Q: What does optB88-vdW give for Ta₈VMo₃ intermetallic (I4mm) (remark: doubtful: it includes the strain energy of another functional's geometry)?
A: The enthalpy of mixing ΔH_mix from the P4/mmm end members Ta₂Mo and Ta₂V is 0.600 meV/atom.